⅓ CN + ⅓ F + ⅓ P on the C face of 3C-SiC(111) at −1.5% strain was studied in DFT-HSE06, where its IP equals 9.91 eV and its electron affinity equals 7.77 eV.
Within r2SCAN+rVV10, ZrVGe (I4/mmm) is found to have a mean atomic volume of 17.0 Å³ per atom.
Within DFT-r2SCAN, InZr2SbO8 (C2/m) is found to have a hydrogenic acceptor binding energy of 135.88 meV, an effective acceptor Bohr radius aA of 3.0 Å, an Eb (hydrogenic donor) of 20.88 meV, an effective donor Bohr radius aD of 18.0 Å and a static dielectric constant for point-charge screening of 19.0.
Within r2SCAN+rVV10, ZnNiSb2F16 (P-1) is found to have a crystal density of 4.24 g/cm³, a signed distance to the hull of all other phases (positive above) of 17 meV atom⁻¹ and an energy of cohesion of 3.60 eV per atom.